Computed values

| Crystal | Symmetry | Case | Method | Remark | Result |
|---|---|---|---|---|---|
| formation of [In(C<sub>2</sub>H<sub>3</sub>N)(H<sub>2</sub>O)<sub>5</sub>]³⁺ from [In(H<sub>2</sub>O)<sub>6</sub>]³⁺ and C<sub>2</sub>H<sub>3</sub>N in water with loss of H<sub>2</sub>O | - | ligand, in any protonation state: acetonitrile | PBE0-D3(BJ)/SMD//B3LYP-D4 with no outer waters | the same calculation in ωB97M-V/SMD missed its lab check; the method's mean absolute error on like measurements is 8.8 log units | log K for binding at 25 °C -0.8 |
| gas-phase dissociation TaEtCl2 → TaCl2 + C2H5 | - | - | B2GP-PLYP-D3(BJ)//ωB97X-D3(BJ) | not checked against measurements; a ground state's spin is unsure | energy required to break the bond at T = 0 K 2.88 eV |
| Be-Si co-doped wurtzite GaN with 25% Be and 25% Si on the cation sites | - | stress-free, Ga<sub>24</sub>Be<sub>12</sub>Si<sub>12</sub>N<sub>48</sub> SQS supercell, one configuration | HSE06 | this method missed its lab check | calculated electronic band gap (counting any defect levels) 4.08 eV |
| the reaction TaCl5* + AlH2* → TaCl4* + AlH2Cl* on Al-terminated Al3Ta(110) | - | - | RPBE//rev-vdW-DF2 | - | activation energy relative to the separately adsorbed reactants 0.13 eV |
| O vacancy decorated with NH near the interface of amorphous Al<sub>2</sub>O<sub>3</sub> on amorphous InGa<sub>3</sub>Zn<sub>2</sub>O<sub>8</sub> | - | 0.7 angstroms inside the Al<sub>2</sub>O<sub>3</sub> (amorphous) from interface 1 | HISS | one site in one model; a lower structure may be missing; includes a wider rearrangement of the stack; not checked against measurements | passivation reaction energy (negative if exothermic) exchanging atoms with N<sub>2</sub> molecules and H<sub>2</sub> molecules, Fermi level at mid-gap of amorphous InGa<sub>3</sub>Zn<sub>2</sub>O<sub>8</sub> 1.41 eV; ΔE<sub>rxn</sub> for passivation from NH<sub>3</sub> releasing H<sub>2</sub> (exothermic negative), at mid-gap E<sub>F</sub> of amorphous InGa<sub>3</sub>Zn<sub>2</sub>O<sub>8</sub> 2.64 eV |
| clean Mo(110) | - | ordered monolayer of the phosphonic acid C2H7O3P (R-PO(OH)2 → RPO3H* + ½ H2, R = ethyl), coverage 4.09 molecules nm⁻², 2 per surface cell | BEEF-vdW on rev-vdW-DF2 geometries | this kind of calculation missed its lab check; such changes were mostly too negative | work function change upon coating -2.42 eV |
| amorphous In-Ga-Zn oxide (In:Ga:Zn = 4:1:1) | - | O atom (bonded to 4 In; 2.99 Å from the defect) at an O vacancy holding one H (charge -1; as H on metal; the missing O was bonded to 2 In and 1 Ga; nearest metals In at 1.7 Å, In at 1.8 Å, In at 2.1 Å, In at 3.0 Å and In at 3.6 Å) | HSE06 on r2SCAN geometries | such values missed their lab check; a learned potential made the glass; it may ionize in a larger cell; metals trap two of the electrons, and in HSE06 such forms are almost never as stable as charge +1 | ¹⁷O QCC (C_Q) 2.19 MHz |
| RhAl | Pm-3m, no. 221 | B bound to the Rh vacancy, B coordinated by 8 Al and 6 Rh, vacancy formation energy included, B from B<sub>2</sub>H<sub>6</sub> releasing H<sub>2</sub>, removed Rh referenced to elemental Rh | RPBE on rescaled r2SCAN geometries | not checked against measurements | dissolution energy neglecting zero-point vibrations 4.33 eV; impurity solution energy after r2SCAN zero-point correction 3.94 eV |
| Ru(0001)-(2×2) with 0.25 ML of O in hcp sites | - | O atom (bonded to S, and to Ru of the surface) of intact adsorbed MeSO3H, surface concentration Γ = 0.99 nm⁻² | r2SCAN+rVV10 | at best metastable, as a reacted form is lower | O–S bond length 1.47 angstrom; adsorbate–surface O–Ru bond length 2.17 angstrom; z coordinate relative to the highest non-hydrogen atom of the slab without adsorbate 1.0 angstrom |
| amorphous 3:1:2 indium-gallium-zinc oxide | - | O atom (neighbours Zn at 1.95 Å (which has 4 O), In at 2.03 Å (5 O), In at 2.09 Å (5 O)), defect-free melt-quenched model 4, after rearrangement to a lower-energy configuration, 1 eV broadening, energies calibrated against the measured peak of ZnO | r2SCAN with half a core hole | not checked against measurements; a learned potential made the glass | peak absorption cross section at the oxygen K edge (1st peak out of 4) 0.99 Mb; O K-edge XAS intensity at the top of peak 2 of 4 (as a cross section) 1.16 Mb; O K-edge absorption cross section at the 3rd of 4 peaks 0.58 Mb; O K-edge XAS peak cross-section (peak 4 of 4) 0.52 Mb |
| 1L CuInP<sub>2</sub>S<sub>6</sub> (CuInP<sub>2</sub>S<sub>6</sub> structure type) | - | ε<sub>xx</sub> = ε<sub>yy</sub> = -4%, relaxed from a polar configuration, dipole along +z | r2SCAN+rVV10 | not checked against measurements | shortest In-S bond distance (In coordination number 6) 2.54 angstrom; max. In-S distance (In CN = 6) 2.68 angstrom; Cu-S distance (Cu with 3 neighbors) 2.17 Å |
| polar orthorhombic HfO<sub>2</sub> | Pca2<sub>1</sub>, no. 29 | V<sub>O</sub>-Al<sub>Hf</sub> associate, ground-state configuration in each charge state | DD-r2SCAN | not checked against measurements | P<sub>min</sub> (q = -1, E<sub>F</sub> at VBM), lowest principal value of the elastic dipole tensor P<sub>ij</sub> (P > 0 for expansion) -15.1 eV; middle eigenvalue of the elastic dipole tensor, charge state -1, E<sub>F</sub> at the valence band maximum (positive for lattice expansion) -11.5 eV; largest principal value of the elastic dipole tensor in charge state -1 with the Fermi level at the VBM (positive for lattice expansion) 0.0 eV |
| gas-phase reaction SiH<sub>2</sub>Cl<sub>2</sub> + HN(CH<sub>3</sub>)<sub>2</sub> → SiH<sub>2</sub>ClN(CH<sub>3</sub>)<sub>2</sub> + HCl | - | - | ωB97M-V//ωB97X-D3(BJ) | this method missed its lab check on activation energies; the saddle lies below the separated products | ΔH‡(298 K) relative to separated reactants on the singlet surface 2.3 kJ/mol |
| nitrided 4H-SiC/SiO<sub>2</sub> stack with (0001) and (000-1) interfaces | - | Si atom (bonded to 2 O at 1.65 to 1.66 Å, 1 N at 1.78 Å and 1 Si at 2.43 Å; 1.5 Å from the defect's centre; 2.4 Å into the amorphous SiO2 from the interface at the Si face (0001) of 4H-SiC) at an O vacancy (charge 0; 2.0 Å into the amorphous SiO2 from the interface at the Si face (0001) of 4H-SiC) in a stack | PBEsol ΔSCF on HSE06 geometries | atoms' shifts narrowly missed their lab check; one small model of the interface; the frozen core made Si's shifts 12% too large in test molecules; includes this model's interface dipole | Si 2p XPS peak shift toward higher binding energy relative to the mean line inside defect-free 4H-SiC 1.28 eV; initial-state part of ΔE<sub>B</sub>(Si 2p) w.r.t. the mean E<sub>B</sub> of interior sites in 4H-SiC with the defect absent 0.76 eV; screening contribution to the Si 2p binding-energy shift, referenced to the average peak position inside the 4H-SiC without the defect 0.52 eV |
| SnF<sub>4</sub>(001) surface | - | reaction Sn(hfac)* + F* + Hhfac(g) → Sn(hfac)2* + HF(g) at a top Sn atom (originally bonded to 6 F), 1.65 nm² surface cell | HSE06-D3(BJ)//r2SCAN+rVV10 | not checked against measurements | reaction energy ΔE for taking up the ligand 0.55 eV |
| Li–F pair (neutral atoms, isolated) | - | lowest-lying state found, measured from the free-atom dissociation limit | scalar-relativistic CCSD(T) | not checked against measurements | interaction energy at a separation of 0.4 Å 140.6 eV; interaction energy at a separation of 0.45 Å 105.1 eV; interaction energy at a separation of 0.5 Å 81.76 eV; interaction energy at a separation of 0.6 Å 53.47 eV; interaction energy at a separation of 0.7 Å 33.39 eV; interaction energy at a separation of 0.8 Å 18.51 eV |